Calculated properties

germanium (100)-(2×1) surface passivated with one SH and one H per dimer, SH groups in a line on one side of the dimer row, reaction S-H* + Si2Cl6 → S-Si(SiCl3)Cl2* + HCl (first ligand exchange; SiCl3 = trichlorosilyl), 1.28 nm² surface cell | transition-state theory on HSE06-D3(BJ)//r2SCAN+rVV10 (remark: r2SCAN+rVV10 missed its lab check on barriers) | log10(rate/s⁻¹) per free site from the gas at 1 Torr, 100 °C: -5.0 | log10(rate/s⁻¹) per free site from the gas at 1 Torr, 200 °C: -4.1 | log10(rate/s⁻¹) per free site from the gas at 1 Torr, 300 °C: -3.4 | log10(rate/s⁻¹) per free site from the gas at 1 Torr, 400 °C: -2.9 | lg(k/s⁻¹), adsorbed state → TS, at 100 °C: 0.4 | lg(k/s⁻¹), adsorbed state → TS, at 200 °C: 2.8
(101) surface of α-cristobalite SiO₂ with 4.9 Q³ silanols per nm², reaction O-SiHCl2* + H2O2 → O-SiHCl(OOH)* + HCl (co-reactant's ligand exchange; following O-H* + SiHCl3 → O-SiHCl2* + HCl; the grafted Si is bonded to one O of the surface), 1.63 nm² supercell | transition-state theory on HSE06-D3(BJ)//r2SCAN+rVV10 with a CCSD(T) cluster correction (remark: r2SCAN+rVV10 missed its lab check on barriers; a higher saddle may lie on the way) | log10(r/s⁻¹) per free site from the gas at 1 Torr and 100 °C: -2.8 | log10(r/s⁻¹) per free site from the gas at 1 Torr and 200 °C: -2.3 | log10(r/s⁻¹) per free site from the gas at 1 Torr and 300 °C: -2.0 | log10(r/s⁻¹) per free site from the gas at 1 Torr and 400 °C: -1.8 | log10(k_f/s⁻¹) at 100 °C starting from the adsorbed pre-reaction complex: 1.7 | log10(k_f/s⁻¹) at 200 °C starting from the adsorbed pre-reaction complex: 3.6
otherwise hydrogen-covered silicon (001)-(2×1) surface, reaction SiF4(g) → SiF3* + F* (dissociative adsorption) at neighbouring atoms of two dimers in one row (bare Si and bare Si), 2.36 nm² surface cell | transition-state theory on rev-vdW-DF2//r2SCAN+rVV10 (remark: r2SCAN+rVV10 missed its lab check on barriers) | log10(rate/s⁻¹) per free site from the gas at 1 Torr, 400 °C: 1.7 | log10(rate/s⁻¹) per free site from the gas at 1 Torr, 600 °C: 2.0 | log10(rate/s⁻¹) per free site from the gas at 1 Torr, 800 °C: 2.1 | log10(rate/s⁻¹) per free site from the gas at 1 Torr, 1000 °C: 2.3 | lg(k/s⁻¹), adsorbed state → TS, at 400 °C: 10.2
alpha-AlF₃ (011̄2) slab with one surplus AlF₃ formula unit on the surface, ligand transfer F* + B(CH3)3 → CH3* + BF(CH3)2, which hands CH3 to the added Al atom (originally bonded to 5 F), 1.92 nm² surface cell | transition-state theory on r2SCAN+rVV10 (remark: this method missed its lab check on barriers; a higher saddle may lie on the way; the saddle covers only a later part of the step) | log10(rate/s⁻¹) per free site, from the gas at 1 Torr and 150 °C: -8.1 | log10(rate/s⁻¹) per free site, from the gas at 1 Torr and 250 °C: -6.3 | log10(rate/s⁻¹) per free site, from the gas at 1 Torr and 350 °C: -5.1 | log10 of the rate coefficient in s⁻¹ for crossing the activation barrier from the adsorbed state, 150 °C: -3.5 | log10 of the rate coefficient in s⁻¹ for crossing the activation barrier from the adsorbed state, 250 °C: -0.3 | log10 of the rate coefficient in s⁻¹ for crossing the activation barrier from the adsorbed state, 350 °C: 1.9
hydroxylated bixbyite In2O3(111), with 3.4 bridging OH per nm², reaction (O)2InMe* + H2O → (O)2In(OH)* + CH4 (co-reactant's ligand exchange; following O-H* + InMe3 → O-InMe2* + CH4 and then O-H* + O-InMe2* → (O)2InMe* + CH4; the grafted In is bonded to three O of the surface), 1.78 nm² cell | transition-state theory on rev-vdW-DF2//r2SCAN+rVV10 (remark: r2SCAN+rVV10 missed its lab check on barriers; the barrier may be largely the molecule's release from another site) | log10(rate/s⁻¹) per free site from the gas at 1 Torr, 100 °C: -10.5 | log10(rate/s⁻¹) per free site from the gas at 1 Torr, 200 °C: -7.8 | log10(rate/s⁻¹) per free site from the gas at 1 Torr, 300 °C: -6.1 | log10(rate/s⁻¹) per free site from the gas at 1 Torr, 400 °C: -4.8 | lg(k/s⁻¹), adsorbed state → TS, at 100 °C: -8.5 | lg(k/s⁻¹), adsorbed state → TS, at 200 °C: -3.8
(110) surface of ZnF₂, ligand transfer F* + SiHCl(CH3)2 → H* + SiFCl(CH3)2, which hands H to a top Zn atom (originally bonded to 5 F), 1.65 nm² surface cell | transition-state theory on HSE06-D3(BJ)//r2SCAN+rVV10 (remark: r2SCAN+rVV10 missed its lab check on barriers; a lower path may exist; the barrier may be largely the molecule's release from another site) | log10(rate/s⁻¹) per free site, from the gas at 1 Torr and 150 °C: -4.2 | log10(rate/s⁻¹) per free site, from the gas at 1 Torr and 250 °C: -3.4 | log10(rate/s⁻¹) per free site, from the gas at 1 Torr and 350 °C: -2.8 | log10 of the rate coefficient in s⁻¹ for crossing the activation barrier from the adsorbed state, 150 °C: -4.0 | log10 of the rate coefficient in s⁻¹ for crossing the activation barrier from the adsorbed state, 250 °C: -1.0 | log10 of the rate coefficient in s⁻¹ for crossing the activation barrier from the adsorbed state, 350 °C: 1.1
adsorbate-free anatase TiO₂(101), reaction N2H4 → NHNH2* + H* (dissociative adsorption), 1.16 nm² supercell | transition-state theory on HSE06-D3(BJ)//r2SCAN+rVV10 (remark: r2SCAN+rVV10 missed its lab check on barriers; a higher saddle may lie on the way) | log10(r/s⁻¹) per free site from the gas at 1 Torr and 400 °C: 2.8 | log10(k_f/s⁻¹) at 100 °C starting from the adsorbed pre-reaction complex: -2.6 | log10(k_f/s⁻¹) at 200 °C starting from the adsorbed pre-reaction complex: 0.5 | log10(k_f/s⁻¹) at 300 °C starting from the adsorbed pre-reaction complex: 2.5 | log10(k_f/s⁻¹) at 400 °C starting from the adsorbed pre-reaction complex: 3.9
clean GaN(10-10), reaction NH3(g) → NH2* + H* (dissociative adsorption; NH2 goes to the B atom and H to the N atom) at two bonded surface atoms (bare B and bare N), 1.32 nm² cell | transition-state theory on rev-vdW-DF2//r2SCAN+rVV10 (remark: r2SCAN+rVV10 missed its lab check on barriers; a higher saddle may lie on the way) | log10(rate/s⁻¹) per free site from the gas at 1 Torr, 700 °C: 1.8 | log10(rate/s⁻¹) per free site from the gas at 1 Torr, 900 °C: 2.0 | log10(rate/s⁻¹) per free site from the gas at 1 Torr, 1100 °C: 2.1
α-Al₂O₃(0001) bearing 15.3 bridging OH per nm² (hydroxylated), reaction O-H* + BMe3 → O-BMe2* + CH4 (first ligand exchange), 1.37 nm² supercell | transition-state theory on r2SCAN+rVV10 (remark: this method missed its lab check on barriers) | log10(r/s⁻¹) per free site from the gas at 1 Torr and 100 °C: -13.7 | log10(r/s⁻¹) per free site from the gas at 1 Torr and 200 °C: -11.1 | log10(r/s⁻¹) per free site from the gas at 1 Torr and 300 °C: -9.3 | log10(r/s⁻¹) per free site from the gas at 1 Torr and 400 °C: -8.1 | log10(k_f/s⁻¹) at 100 °C starting from the adsorbed pre-reaction complex: -8.3 | log10(k_f/s⁻¹) at 200 °C starting from the adsorbed pre-reaction complex: -4.3
pristine bixbyite Y₂O₃(111), etch step CH3F(g) → CH3 (on 1 O) + F (on 3 Y) (CH3F breaking its C-F bond), 1.94 nm² surface cell | transition-state theory on r2SCAN+rVV10 (remark: not checked against measurements) | log10(r/s⁻¹) for barrier crossing per vacant site from the gas at 1 Torr and 250 °C: -4.4 | log10(r/s⁻¹) for barrier crossing per vacant site from the gas at 1 Torr and 600 °C: -1.3 | log₁₀[k(25 °C)/s⁻¹] for reaction from the adsorbed complex: -11.9 | log₁₀[k(250 °C)/s⁻¹] for reaction from the adsorbed complex: -1.5 | log₁₀[k(600 °C)/s⁻¹] for reaction from the adsorbed complex: 4.1
clean (110) facet of GaAs, etch step CH3F(g) → CH3 (on 1 As) + F (on 1 Ga) (CH3F breaking its C-F bond), 1.35 nm² surface cell | transition-state theory on r2SCAN+rVV10 (remark: not checked against measurements) | log10(r/s⁻¹) for barrier crossing per vacant site from the gas at 1 Torr and 25 °C: -1.9 | log10(r/s⁻¹) for barrier crossing per vacant site from the gas at 1 Torr and 250 °C: -0.3 | log10(r/s⁻¹) for barrier crossing per vacant site from the gas at 1 Torr and 600 °C: 0.8 | log₁₀[k(25 °C)/s⁻¹] for reaction from the adsorbed complex: 0.6 | log₁₀[k(250 °C)/s⁻¹] for reaction from the adsorbed complex: 5.0 | log₁₀[k(600 °C)/s⁻¹] for reaction from the adsorbed complex: 7.4
amorphous HfO₂ with an unpassivated surface, etch step NF3(g) → 2 F (each on 1 Hf) + NF (on 1 O), with the surface's Hf-O parted (NF3 breaking its N-F bond), 1.19 nm² surface cell | transition-state theory on ωB97M-V//r2SCAN+rVV10 (remark: not checked against measurements; one patch of a glass that a learned potential made) | log10(rate/s⁻¹) per free site, from the gas at 1 Torr and 250 °C: 3.5 | log10(rate/s⁻¹) per free site, from the gas at 1 Torr and 600 °C: 2.9 | log10 of the rate coefficient in s⁻¹ for crossing the activation barrier from the adsorbed state, 25 °C: 7.3 | log10 of the rate coefficient in s⁻¹ for crossing the activation barrier from the adsorbed state, 250 °C: 9.6 | log10 of the rate coefficient in s⁻¹ for crossing the activation barrier from the adsorbed state, 600 °C: 10.8